Computed values

The reaction O-H* + Ru(EtCp)(NC4H4) → O-Ru(EtCp)* + pyrrole (Ru(EtCp)(NC4H4) = (ethylcyclopentadienyl)(pyrrolyl)ruthenium) at a full inhibitor layer of (dimethylamino)trimethylsilane (bound by SiMe3(NMe2) + H* → SiC3H9* + C2H7N; 2.8 per nm²), less one molecule per cell, on amorphous SiO2 with 4.1×10¹⁴ OH/cm² (1.45 nm² slab cell, gas phase at 10 Pa) was studied in transition-state theory on optB88-vdW//r2SCAN+rVV10 (remark: not checked against measurements; from a constrained structure, not a true saddle; one patch of a glass that a learned potential made; the slab has a lower form; the top may be a constrained point on the way into the layer; with estimated vibrations), where its log10 of the site-normalised net rate (s⁻¹) at 150 °C, parallel reactions not considered equals -5.7, its log10 of the site-normalised net rate (s⁻¹) at 250 °C, parallel reactions not considered equals -4.0 and its log10 of the site-normalised net rate (s⁻¹) at 350 °C, parallel reactions not considered equals -3.2. Within transition-state theory on rev-vdW-DF2//r2SCAN+rVV10, tris(cyclopentadienyl)lanthanum adsorbed on a full inhibitor layer of aniline (bound by aniline → C6H6N* + ½ H2; 4.5 per nm²) on clean TiN (100) facet (cell footprint 1.78 nm²) (remark: not checked against measurements; its electronic state is in doubt; with estimated vibrations) is found to have an Arrhenius activation energy of molecular desorption at 250 °C of 0.58 eV, a log10 of the first-order rate constant for molecular desorption in s⁻¹ at 150 °C of 10.6, a log10 of the first-order rate constant for molecular desorption in s⁻¹ at 250 °C of 11.9 and a log10 of the first-order rate constant for molecular desorption in s⁻¹ at 350 °C of 12.8. Within r2SCAN+rVV10, the reaction C4H7O2* + H2 → nPrCOOH + H* at a full inhibitor layer of butanoic acid (bound by nPrCOOH + OH* → C4H7O2* + H2O; 4.5 per nm²) on amorphous Al2O3 with 7.2×10¹⁴ OH/cm² (cell footprint 1.11 nm²) (remark: this method missed its lab check on layers' densities and losses; one patch of a glass that a learned potential made; the reference surface relaxed to a lower form; the slab has a lower form) is found to have an energy change of reaction from isolated reactants to adsorbed products of 1.29 eV, an E(separated products) − E(separated reactants) of 2.10 eV and an energy of desorption of the volatile product of 0.81 eV. Within transition-state theory on optB88-vdW//r2SCAN+rVV10, the reaction C3H7O* + H2O → iPrOH + OH* at a full inhibitor layer of isopropanol (bound by iPrOH → C3H7O* + ½ H2; 3.4 per nm²) on bare Cu(111) slab (1.48 nm² slab cell, gas phase at 10 Pa) (remark: r2SCAN+rVV10 missed its lab check on layers' densities and losses) is found to have an Arrhenius activation energy at 250 °C, relative to the adsorbed state of 0.06 eV, a base-10 logarithm of the unimolecular rate constant from the adsorbed state in s⁻¹ at 250 °C of 10.5, a log10 of the reverse rate constant in s⁻¹ at 250 °C of 12.5, an E_A (Arrhenius) for volatile product desorption at 250 °C of 0.80 eV, a log10[k_des(product) (s⁻¹)] at 250 °C of 9.8 and a log10 of the reaction probability at 250 °C of -3.9. Within transition-state theory on r2SCAN+rVV10, the reaction Si-H* + Ru(PhEt)(Et-chd) → Si-Ru(PhEt)(Et-chd·H)* (Ru(PhEt)(Et-chd) = (1-ethyl-1,4-cyclohexadiene)(ethylbenzene)ruthenium) on hydrogen-terminated 4H-SiC(0001) surface with one H bonded to each topmost Si (0.98 nm² slab cell, gas phase at 10 Pa) (remark: this method missed its lab check on sticking probabilities; a lower path may exist; crowded by its periodic images; its electronic state is in doubt; on the hexagonally stacked one of this polytype's two terraces; the path was followed in a higher electronic state; the saddle may be that of another motion; with estimated vibrations) is found to have a log10 of the first-order pre-exponential factor for reaction of the adsorbed species in s⁻¹ at 250 °C of 13.8 and a base-10 logarithm of the unimolecular rate constant from the adsorbed state in s⁻¹ at 250 °C of -15.4. Within optB88-vdW//r2SCAN+rVV10, bis(tert-butylimido)bis(dimethylamido)molybdenum adsorbed on amorphous HfO2 with 6.7×10¹⁴ OH/cm² (cell footprint 2.39 nm²) (remark: not checked against measurements; one patch of a glass that a learned potential made) is found to have an adsorption energy for molecular (undissociated) adsorption, negative if favorable of -1.69 eV. Within transition-state theory on optB88-vdW//r2SCAN+rVV10, the reaction Hf(NEtMe)4 → Hf(NEtMe)3* + NEtMe* (Hf(NEtMe)4 = tetrakis(ethylmethylamido)hafnium) at a full inhibitor layer of aniline (bound by aniline → C6H6N* + ½ H2; 2.7 per nm²) on bare W(110) slab (1.48 nm² slab cell, gas phase at 10 Pa) (remark: not checked against measurements; from a constrained structure, not a true saddle; the final products' energy is unknown; the inhibitors move aside, over an unknown barrier; with estimated vibrations) is found to have a log10 of the site-normalised net rate (s⁻¹) at 150 °C, parallel reactions not considered of -32.9, a log10 of the site-normalised net rate (s⁻¹) at 250 °C, parallel reactions not considered of -28.0 and a log10 of the site-normalised net rate (s⁻¹) at 350 °C, parallel reactions not considered of -24.6. Within r2SCAN+rVV10, MoOCl4 adsorbed on bare Rh(111) slab (cell footprint 0.99 nm²) (remark: a lower, reacted state exists; r2SCAN+rVV10's magnetism here may be an artefact) is found to have a nearest-neighbour distance from the molecule's Mo to surface Rh of 2.55 angstrom, a nearest-neighbour distance from the molecule's Cl to surface Rh of 2.40 angstrom, a largest relative Mo–Cl bond length change (elongation) in the adsorbed molecule of 15 % and a Q_Bader(adsorbate) of -0.68 e. Within transition-state theory on rev-vdW-DF2//r2SCAN+rVV10, the reaction Ru(tmm)(CO)3 → C7H5O3Ru* + H* (by C-H scission; Ru(tmm)(CO)3 = tricarbonyl(trimethylenemethane)ruthenium) at a full inhibitor layer of dichlorodimethylsilane (bound by SiMe2Cl2 → SiC2H5Cl2* + ½ H2; 2.5 per nm²) on bare Ru(0001) slab (1.57 nm² slab cell, gas phase at 10 Pa) (remark: not checked against measurements; a higher saddle may lie on the way; an unconfirmed saddle; may include the layer's own decomposition; other bonds change too; the true top may be higher; with estimated vibrations) is found to have a log10 of the site-normalised net rate (s⁻¹) at 150 °C, parallel reactions not considered of 4.2, a log10 of the site-normalised net rate (s⁻¹) at 250 °C, parallel reactions not considered of 4.2 and a log10 of the site-normalised net rate (s⁻¹) at 350 °C, parallel reactions not considered of 4.1. Within RPBE//r2SCAN+rVV10, the reaction C7H15F3NSi* → CH2* + C6H13F3NSi* at a full inhibitor layer of (dimethylamino)dimethyl(3,3,3-trifluoropropyl)silane (bound by SiMe2(C2H4CF3)(NMe2) → SiC7H15NF3* + ½ H2; 2.0 per nm²) on bare Mo(110) slab (cell footprint 1.54 nm²) (remark: r2SCAN+rVV10 missed its lab check on layers' densities and losses; the reference surface relaxed to a lower form) is found to have an E_a of 0.56 eV. Within transition-state theory on r2SCAN+rVV10, the reaction Ru(dmbd)(CO)3 → RuC9H10O3* (in which the surface's Si-N bond parts; Ru(dmbd)(CO)3 = tricarbonyl(2,3-dimethylbutadiene)ruthenium) on amorphous Si3N4 with 4.3 F and 4.3 NH per nm² (1.16 nm² cell, gas at 10 Pa) (remark: this method missed its lab check on sticking probabilities; its edge-sharing tetrahedra may be unusually reactive; one patch of a glass that a learned potential made; the product can fall back, so it assumes a further step that takes 1 s; the slab has a lower form; with estimated vibrations) is found to have a log10 of the site-normalised net rate (s⁻¹) at 150 °C, parallel reactions not considered of -18.2, a log10 of the site-normalised net rate (s⁻¹) at 250 °C, parallel reactions not considered of -15.2, a log10 of the site-normalised net rate (s⁻¹) at 350 °C, parallel reactions not considered of -13.2 and a log10 of the site-normalised net rate (s⁻¹) at 450 °C, parallel reactions not considered of -12.6. The reaction MoO(OH)(acac)2* + H2 → (MoO(OH)(acac)2·H2)* (with its H-H bond parted) on AlN(0001), with NH2 on three in four of the top Al atoms and NH3 on the rest, carrying the product of N-H* + MoO2(acac)2 → N-MoO(OH)(acac)2* (cell footprint 1.00 nm²) was studied in optB88-vdW//r2SCAN+rVV10 (remark: not checked against measurements; the path was followed in a higher electronic state; the polar slab has an unscreened field; the precursor's own reaction is doubtful; the reference surface relaxed to a lower form), where its activation barrier from the adsorbed state equals 1.73 eV and its ΔE_TS (vs. separated reactants) equals 1.55 eV.